Calculated properties

| Compound | Case | Functional | Remark | Result |
|---|---|---|---|---|
| Al_Si near the SiO$_2$/Al$_{0.25}$Ga$_{0.75}$N polar-face interfaces | 1.3 Å deep in a-SiO$_2$ on N-face Al$_{0.25}$Ga$_{0.75}$N (000-1), interface 2, 1 N + 3 O neighbours | HSE06 | one site in one model; involves a charge at which the stack's own anions bond to each other; this method missed its lab check | U_eff = E(q+1) + E(q−1) − 2E(q) at q = 0 0.05 eV |
| silicon vacancy (V_Si) near the interface of SiO$_2$ with (110)-oriented Si$_{0.75}$Ge$_{0.25}$ coherently strained to silicon | 6.5 Å deep in Si$_{0.75}$Ge$_{0.25}$ from interface 2, site coordinated by 2 Ge and 2 Si | HSE06 | one site in one model; this method missed its lab check | U_eff = E(q+1) + E(q−1) − 2E(q) at q = +1 0.10 eV; U_eff = E(q+1) + E(q−1) − 2E(q) at q = 0 0.86 eV |
| interstitial H defect in the near-interface region of an amorphous HfO$_2$/monolayer WSe$_2$ stack | z = 5.6 Å into a-HfO$_2$ (z = 0 at interface 2), nearest bonded atoms 1 O at q = +1 and 3 Hf at q = -1 | r²SCAN+rVV10 | one site in one model; the same calculation in HSE06 missed its lab check | U_eff = E(q+1) + E(q−1) − 2E(q) at q = 0 -3.43 eV |
| near-interfacial interstitial C in a stack of nitrided SiO$_2$ on the polar faces of 4H-SiC | 5.6 Å into the amorphous SiO2 from interface 1, the Si face, (0001), of 4H-SiC against nitrided SiO2, bonded to 1 O + 1 Si at charge +2, bonded to 1 O + 2 Si at charge -1 | r2SCAN | one site in one model; includes a wider rearrangement of the stack; not converged with the cell's size; the same calculation in HSE06 missed its lab check | U_eff = E(q+1) + E(q−1) − 2E(q) at q = +1 1.08 eV |
| Ga interstitial near the amorphous HfO$_2$/amorphous InGaZn$_4$O$_7$ interface | depth of 0.1 Å in amorphous HfO$_2$ from interface 2, 5 O neighbor(s) in charge state +3, 5 O neighbor(s) in charge state +1 | HSE06 | one site in one model; this method missed its lab check | U_eff = E(q+1) + E(q−1) − 2E(q) at q = +2 -2.02 eV |
| near-interface Al vacancy in Al$_2$O$_3$/Al$_{0.25}$Ga$_{0.75}$N(0001) | 3.4-Å depth in Al$_{0.25}$Ga$_{0.75}$N relative to interface 1, (0001) (Ga-polar) Al$_{0.25}$Ga$_{0.75}$N face adjoining Al$_2$O$_3$, bonded to 4 N atoms | r2SCAN | one site in one model; a broken-symmetry spin state; the same calculation in HSE06 missed its lab check | U_eff = E(q+1) + E(q−1) − 2E(q) at q = 0 0.74 eV |
| interstitial H near the Si(001)/HfSiO$_4$ interface | 0.6 Å into the Si from interface 1, the upper (001) face of Si against HfSiO4, bonded to 1 O at charge +1, bonded to 2 Hf at charge -1 | HSE06 | one site in one model; its depth differs with its charge; this method missed its lab check | U_eff = E(q+1) + E(q−1) − 2E(q) at q = 0 -1.59 eV |
| extra hydrogen atom in an interstitial position near the boundary between HfO$_2$/SiO$_2$ and the (001) face of Si$_{0.75}$Ge$_{0.25}$ strained to match silicon | 1.4 Å into the amorphous SiO2 from interface 4, the lower (001) face of Si0.75Ge0.25 against SiO2, bonded to 1 Si at charge +1, bonded to 1 Si at charge -1 | r2SCAN | one site in one model; its rebonding leaves an atom further out short of a bond; the same calculation in HSE06 missed its lab check | U_eff = E(q+1) + E(q−1) − 2E(q) at q = 0 0.46 eV |
| single O vacancy in the near-interface region of an amorphous SiO$_2$/(010)-oriented β-Ga$_2$O$_3$ structure | 0.9 Å from interface 1 on the β-Ga$_2$O$_3$ side, 3-fold Ga-coordinated site | HSE06 | one site in one model; this method missed its lab check | U_eff = E(q+1) + E(q−1) − 2E(q) at q = +1 -0.49 eV |
| Ga-vacancy defect near the interface of a pseudomorphically strained Al$_{0.25}$Ga$_{0.75}$N epilayer on GaN(0001) | Al$_{0.25}$Ga$_{0.75}$N side of interface 2, which is the N-polar (000-1) face of GaN, 3.5 Å in, 4 N nearest neighbours | TASK | one site in one model; the same calculation in HSE06 missed its lab check | U_eff = E(q+1) + E(q−1) − 2E(q) at q = -1 0.38 eV; U_eff = E(q+1) + E(q−1) − 2E(q) at q = -2 0.41 eV |
| a Ga vacancy near the interface of Al2O3 on As-terminated In0.5Ga0.5As(001) | 2.4 Å into the In0.5Ga0.5As from interface 1, the upper As-terminated (001) face of In0.5Ga0.5As against Al2O3, at a site bonded to 4 As | TASK | one site in one model; includes a wider rearrangement of the stack; the carrier is trapped on other atoms nearby; not converged with the cell's size; a lower state of another sort isn't counted; the same calculation in HSE06 missed its lab check | U_eff = E(q+1) + E(q−1) − 2E(q) at q = -1 1.45 eV |
| H interstitial near the amorphous Al$_2$O$_3$/amorphous SiO$_2$ interface | z = 4.7 Å into a-SiO$_2$ (z = 0 at interface 1), nearest bonded atoms 1 O at q = +1 and 1 Si at q = -1 | TASK | one site in one model; includes a wider rearrangement of the stack; the H stays a proton, with its electrons on the stack's own atoms; not converged with the cell's size; the same calculation in HSE06 missed its lab check | U_eff = E(q+1) + E(q−1) − 2E(q) at q = 0 -0.80 eV |